Simulation summary

PBEsol ΔSCF on r2SCAN+rVV10 geometries predicts that an F atom (bonded to Ta of the surface; one of 3 alike) of reacted ClF3 (split into Cl (on Ta) and 3 × F (on Ta)) on clean, distorted cubic TaN(100) surface (θ = 0.65 nm⁻²) (remark: not checked against measurements; the thin slab distorts; the surface is metastable, as it has a lower form; the slab is probably too thin, so it may be 0.4 eV off; other products may be lower) has a core-level F 1s binding-energy shift (relative to F bonded to Cl in gaseous ClF3, a mean over 3 such atoms, after adding the adsorbate-free surface's work function) of -5.45 eV.
r2SCAN ΔSCF on r2SCAN+rVV10 geometries predicts that an F atom (in F5Mo; bonded to Mo, and to Sn of the surface) of reacted MoF6 (split into F5Mo (on O and Sn) and F (on Sn)) on bare r-SnO₂(110) (rutile phase) (θ = 0.78 nm⁻²) (remark: not checked against measurements; other products may be lower; less sure, as electrons probably drifted into a level that the hole pulls down) has a core-level F 1s binding-energy shift (relative to F bonded to Mo in gaseous MoF6) of -1.10 eV and a final-state (screening) part of the F 1s shift (relative to F bonded to Mo in gaseous MoF6) of -1.03 eV.
r2SCAN ΔSCF on r2SCAN+rVV10 geometries gives an F atom (in F4S, which has no bond to the surface; bonded to S; F-S 1.55 Å; one of 2 alike) of reacted SF6 (split into F4S (with no bond to the surface) and 2 × F (on Si)) on 2×1-reconstructed Si(100) slab with both atoms of every dimer singly F-terminated (θ = 0.85 nm⁻²) (remark: not checked against measurements; other products may be lower; less sure, as electrons probably drifted into a level that the hole pulls down) a core-level F 1s binding-energy shift (relative to F bonded to S in gaseous SF6) of -0.57 eV and a final-state (screening) part of the F 1s shift (relative to F bonded to S in gaseous SF6) of -1.78 eV.
r2SCAN ΔSCF on r2SCAN+rVV10 geometries predicts that an F atom (in C5HF6O2; bonded to C; 3.2 Å above the adsorbate-free surface's top heavy atom; one of 3 alike) of reacted hexafluoroacetylacetone (enol) (split into C5HF6O2 (on Y) and H (on O)) on fluorinated bixbyite Y₂O₃(111) with a bridging fluorine density of 3.1 × 10¹⁴ cm⁻² (θ = 0.52 nm⁻²) (remark: not checked against measurements; other products may be lower) has a core-level F 1s binding-energy shift (relative to F bonded to C in gaseous Hhfac, a mean over 3 such atoms) of -1.22 eV, an initial-state part of the F 1s shift (relative to F bonded to C in gaseous Hhfac, a mean over 3 such atoms) of -0.40 eV and a final-state (screening) part of the F 1s shift (relative to F bonded to C in gaseous Hhfac, a mean over 3 such atoms) of -0.82 eV.
r2SCAN ΔSCF on r2SCAN+rVV10 geometries gives an F atom (bonded to Ta; accepting an H bond from O; one of 3 alike) of intact adsorbed TaF5 on HfO₂(-111) (monoclinic, hydroxylated, 2.3 terminal OH nm⁻² + 2.3 bridging OH nm⁻²) (θ = 0.76 nm⁻²) (remark: not checked against measurements; partly dissociated, with a bond stretched by over 18%; a bond of the surface opens) a core-level F 1s binding-energy shift (relative to F bonded to Ta in gaseous TaF5, a mean over 5 such atoms) of -2.99 eV, an initial-state part of the F 1s shift (relative to F bonded to Ta in gaseous TaF5, a mean over 5 such atoms) of -1.61 eV and a final-state (screening) part of the F 1s shift (relative to F bonded to Ta in gaseous TaF5, a mean over 5 such atoms) of -1.38 eV.
PBEsol ΔSCF on r2SCAN geometries predicts that a pair made of a F dopant on an O site and a Sr dopant on a Zr site (F_O–Sr_Zr) in baddeleyite (ZrO₂) (charge -1, on the O site with 3 Zr at 2.05 to 2.16 Å, atom: F with 2 Zr at 2.09 to 2.23 Å, 1 Sr at 2.31 Å and 3 O at 2.45 to 2.69 Å, part of the defect) (remark: such values missed their lab check, which had only other elements) has a core-level F 1s binding-energy shift (relative to F on O's site at charge +1) of -0.61 eV.
PBEsol ΔSCF on r2SCAN+rVV10 geometries gives an F atom (bonded to 2 Cu of the surface) of intact adsorbed IF5 on bare (111)-oriented copper surface (θ = 1.14 nm⁻²) (remark: not checked against measurements; partly dissociated, with a bond stretched by over 18%) a core-level F 1s binding-energy shift (relative to F bonded to I in gaseous IF5, a mean over 5 such atoms, after adding the adsorbate-free surface's work function) of -5.00 eV.